DFT results

bixbyite In₂O₃, substitutional silver on the indium site (AgIn), charge +1, spin 1/2, on the In site with 6 O at a mean 2.18 Å, about Ci symmetry, nucleus: In with 6 O at 2.11 to 2.22 Å, 3.84 Å from the atom with the most spin, mean of 2 alike | r²SCAN on HSE06 geometries (remark: the isotropic part lacks core polarization) | isotropic ¹¹⁵In hyperfine coupling a -6.31 MHz | axial ¹¹⁵In hyperfine coupling b (A∥ = a + 2b) 0.66 MHz